When the gas-phase addition VOCl3 + H2O → V(OH)2Cl3 is calculated with PBE0-D3(BJ)//ωB97X-D3(BJ) (remark: not checked against measurements), the reaction enthalpy at 298 K is 69.2 kJ/mol.